First-principles data

formula; symmetry; system; functional; remark; electron affinity [eV]; measured
(001) LiCaAs surface; Pnma; 15.7 Å film; MS0; -; 1.58; -
(010) Al5P2As2Sb surface; Cm; 8.0 Å film; BEEF-vdW; -; 4.35; -
(110) zinc-blende beryllium oxide surface; -; 13.4 Å film; DFT (r2SCAN); -; 0.99; BeO (P63mc): electron affinity = 1.5 eV
YAl3O6; -; (100)-oriented slab, about 10 Å thick (on the ordered crystal's own axes), with In for the outermost Al; HISS; doubtful: the cells may differ in a second way, such as a distortion that only some of them made, so their differences needn't come from the stated change; 2.39; -
(010) InAl4As3Sb2 surface; Imm2; 6.3 Å film; DFT (r2SCAN); -; 4.88; -
tetragonal TlS; I4/mcm; (101) surface, 5.1 Å film; HSE06@PBE; -; 3.28; -
Mg2Cd3S3Se2; Imm2; (100) surface, 8.3 Å film; DFT (r2SCAN); -; 3.84; -
(100) Cu2GeSSe2 surface; Cmc2_1; 17.3 Å film; hybrid DFT (HSE06); -; 4.11; -
(010) GaAl2Sb3 surface; Cc; 6.5 Å film; hybrid DFT (HSE06); -; 4.67; -
(001) Ba2Ag2S2Se surface; C2/m; 11.9 Å film; HLE16; -; 2.86; -
Ge2Bi2S5; P-3m1; sheet, 2 layers; TPSS; -; 5.09; -
(001) NaRhF6 surface; Fm-3m; 8.3 Å film; hybrid DFT (HSE06); -; 7.55; -
CsHg2GaSe4; -; (001)-oriented slab, about 9 Å thick (on the ordered crystal's own axes); DFT (r2SCAN); -; 3.72; -
(11-20) Tl2MnSnCl6 surface; R-3; 11.1 Å film; DFT (r2SCAN); not the ground state; 3.28; -
orthorhombic TlO4Cl; Pnma; (001) surface, 3.7 Å film; DFT-PBEsol; -; 2.71; -
(100) MnZn2N3 surface; Cmc2_1; 4.7 Å film; DFT (r2SCAN); not the ground state; 4.07; -
(10-10) Cd6Se5Te surface; P31m; 6.5 Å film; hybrid DFT (HSE06); -; 3.67; -
(11-20) Cd5SSe3Te surface; R3m; 8.6 Å film; DFT-PBEsol; -; 4.26; -
Hg2Zn2S3Te; P3m1; (11-20) surface, 6.1 Å film; hybrid DFT (HSE06); -; 3.76; -
(11-20) GaAl3P3As surface; P3m1; 7.8 Å film; DFT-PBEsol; -; 3.97; -
ZrReS4; C2/m; free-standing 2D crystal, 2 layers; hybrid DFT (HSE06); -; 5.89; -
(010) LiCNS surface; Pnma; 7.3 Å film; PBEsol+D3(BJ); doubtful: the cells may differ in a second way, such as a distortion that only some of them made, so their differences needn't come from the stated change; 1.69; -
(001) FeSeS surface; P2_13; 8.3 Å film; HSE12; -; 3.15; -
InScN2; Pmc21; (010) surface, 12.2 Å film; DFT (r2SCAN); -; 3.87; -
In2PbF4; I4/mmm; free-standing 2D crystal, 4 layers; hybrid DFT (HSE06); -; 3.36; -
boron monoselenide; -; neutral Se monovacancy in a sheet, 36-atom cell; HSEsol; -; 3.80; -
(010) RaAg2SnS4 surface; I222; 14.5 Å film; HSE12s; -; 3.95; -
tin sesquisulfide; P2_1/m; free-standing 2D crystal, 2 layers; rVV10; -; 4.97; Sn2S3 (Pnma): electron affinity = 3.56 eV (single crystal, 300 K, XPS and IPES)
In2S2Se; -; free-standing 2D crystal; DFT (r2SCAN); -; 5.82; -
(100) stannite Cu2HgSiTe4 surface; -; 15.2 Å film; hybrid DFT (HSE06); -; 4.65; -
(100) Ca2SnS4 surface; Pbam; 17.6 Å film; hybrid DFT (HSE06); -; 4.62; -
(11-20) copper gallium telluride surface; P3m1; 4.2 Å film; DFT-PBEsol; -; 3.49; -